DFT results

formula	system	functional	remark	result
AlMe2Cl adsorbed on bare WC(0001), ending in W	undissociated, 1.14 molecules/nm²	vdW-DF2	the same calculation in r2SCAN+rVV10 missed its lab check; counts from the monomer, though the vapour can be largely dimers; at best metastable, as a reacted form is lower in r2SCAN+rVV10	adsorption energy (negative if bound) -1.20 eV
HfBr4 adsorbed on Si(100)-(2×1), with one H on each dimer atom	coverage 0.85 per nm², intact	RPBE-D3//r2SCAN+rVV10	not checked against measurements	adsorption energy (negative if bound) -0.48 eV
Ti(NMe2)4 adsorbed on 4H-SiC(0001), with one H on each top Si atom	coverage 1.02 per nm², intact	ωB97M-V//r2SCAN+rVV10	not checked against measurements	adsorption energy (negative if bound) -0.68 eV
TaCl5 adsorbed on amorphous Si3N4 with 4.3 NH2 and 4.3 NH per nm²	undissociated, 0.86 molecules/nm²	ωB97M-V//r2SCAN+rVV10	not checked against measurements; one small patch, and a learned potential made the glass; the surface is metastable, as it has a lower form; a bond of the surface opens	adsorption energy (negative if bound) -2.10 eV
(1,5-cyclooctadiene)(ethylcyclopentadienyl)iridium adsorbed on bare Cu(111)	undissociated, 0.67 molecules/nm²	r2SCAN+rVV10	this method missed its lab check	adsorption energy (negative if bound) -1.23 eV
NF3 adsorbed on fluorinated monoclinic HfO2(-111), with 18.3 F per nm²	coverage 0.76 per nm², intact	r2SCAN+rVV10	not checked against measurements; the surface is metastable, as it has a lower form	adsorption energy (negative if bound) -0.34 eV
MeSO3H adsorbed on Mo(110), with half a layer of O in threefold hollows (2×1)	undissociated, 0.89 molecules/nm²	rev-vdW-DF2	not checked against measurements; at best metastable, as a reacted form is lower in r2SCAN+rVV10	adsorption energy (negative if bound) -1.09 eV
HCHO adsorbed on the clean NiAl(110) surface	undissociated, 1.08 molecules/nm²	vdW-DF2	the same calculation in r2SCAN+rVV10 missed its lab check	adsorption energy (negative if bound) -0.89 eV
HfCp2Cl2 adsorbed on α-cristobalite SiO2(101) with 4.9 single silanols per nm²	coverage 0.61 per nm², intact	ωB97M-V//r2SCAN+rVV10	the same calculation in r2SCAN+rVV10 missed its lab check	adsorption energy (negative if bound) -0.97 eV
benzaldehyde adsorbed on bare Ru(0001)	undissociated, 0.99 molecules/nm²	vdW-DF2	the same calculation in r2SCAN+rVV10 missed its lab check	adsorption energy (negative if bound) -1.29 eV
Ni(EtCp)2 adsorbed on hydroxylated α-Al2O3(0001), with 15.3 bridging OH per nm²	undissociated, 0.73 molecules/nm²	ωB97M-V//r2SCAN+rVV10	not checked against measurements	adsorption energy (negative if bound) -1.10 eV
dicobalt hexacarbonyl tert-butylacetylene adsorbed on bare amorphous InGaZnO4	undissociated, 0.86 molecules/nm²	rev-vdW-DF2//r2SCAN+rVV10	not checked against measurements; one small patch, and a learned potential made the glass	adsorption energy (negative if bound) -1.12 eV
Sc(MeCp)3 adsorbed on Al/Sc-terminated Al3Sc(111)	-	r2SCAN+rVV10//rev-vdW-DF2	the same calculation in rev-vdW-DF2 missed its lab check	adsorption energy (negative if bound) -1.64 eV; formation energy (against Sc(s), CH4(g) and H2(g)) 16.78 eV
ZrCl4 on a distorted clean cubic TaN(100) surface	undissociated, 0.65 molecules/nm²	RPA@PBEsol//r2SCAN+rVV10	not checked against measurements; the thin slab distorts; the surface is metastable, as it has a lower form	adsorption energy (negative if bound) -4.31 eV
Hf(NMe2)4 adsorbed on bare anatase TiO2(101)	undissociated, 0.52 molecules/nm²	ωB97M-V//r2SCAN+rVV10	not checked against measurements; partly dissociated, with a bond stretched by over 18%	adsorption energy (negative if bound) -3.84 eV
Co(acac)2(ads) on Co(0001)	acac: acetylacetonate	r2SCAN+rVV10//rev-vdW-DF2	the same calculation in rev-vdW-DF2 missed its lab check; its magnetic state may differ from rev-vdW-DF2's; may be bound too weakly, as this method favours another spin	adsorption energy (negative if bound) -2.63 eV; formation energy (against Co(s), CH4(g), H2O(g) and H2(g)) 9.74 eV
Hf(OtBu)4 adsorbed on TiN(111), with a full layer of NH in the places of the next N	coverage 0.68 per nm², intact	vdW-DF2	not checked against measurements; an idealized termination	adsorption energy (negative if bound) -0.95 eV
SiH3Cl* on Si-terminated PtSi(011) (setting with b < a < c)	-	RPBE//rev-vdW-DF2	the same calculation in rev-vdW-DF2 missed its lab check	adsorption energy (negative if bound) 0.19 eV; formation energy (against SiH4(g), HCl(g) and H2(g)) -0.50 eV
atomic N adsorbed on fluorinated monoclinic ZrO2(-111), with 18.0 F per nm²	coverage 0.75 per nm²	rev-vdW-DF2//r2SCAN+rVV10	not checked against measurements; distant slab atoms move, so it may depend on the cell's size; the surface is metastable, as it has a lower form; a bond of the surface opens	adsorption energy (negative if bound) -1.17 eV; adsorption energy (against half a free N2 molecule) 3.98 eV
Si2H6 on Si-terminated Mo3Si(110)	-	r2SCAN+rVV10//rev-vdW-DF2	the same calculation in rev-vdW-DF2 missed its lab check; an adsorbate has partly split	adsorption energy (negative if bound) -1.86 eV; formation energy (against SiH4(g) and H2(g)) -1.74 eV
SiH3OCH3 on Si-terminated NbSi2(10-12)	-	optB88-vdW//rev-vdW-DF2	the same calculation in rev-vdW-DF2 missed its lab check; some starts fell apart, so it may be short-lived	adsorption energy (negative if bound) -1.00 eV; formation energy (against CH4(g), H2O(g), SiH4(g) and H2(g)) -0.59 eV
SiF(CH3)3/W(110)	-	rev-vdW-DF2	this method missed its lab check	adsorption energy (negative if bound) -0.54 eV; formation energy (against CH4(g), SiH4(g), HF(g) and H2(g)) -1.24 eV
CH2CHCCH/Rh(211)	-	optB88-vdW//rev-vdW-DF2	the same calculation in rev-vdW-DF2 missed its lab check	adsorption energy (negative if bound) -3.68 eV; formation energy (against CH4(g) and H2(g)) 3.11 eV
Ga(NMe2)3 adsorbed on bare wurtzite ZnO(10-10)	coverage 0.75 per nm², intact	rev-vdW-DF2//r2SCAN+rVV10	not checked against measurements; counts from the monomer, though the vapour can be largely dimers	adsorption energy (negative if bound) -2.92 eV